Calculated properties

r2SCAN + spin-orbit coupling run on Cu3VTe2Se2 in Cmm2 (remark: The undoped crystal's own electrons and holes change the coefficient by 10 μV/K or more up to 10¹⁸ per cm³ at 600 K and up to 10¹⁹ at 900 K, and the second set's often at heavier doping and lower temperature too. Those values hang on the gap, and on giving electrons and holes the same relaxation time. r2SCAN usually makes a gap too narrow) finished: undoped Seebeck coefficient (600 K) = 379 μV/K, undoped Seebeck coefficient (900 K) = 295 μV/K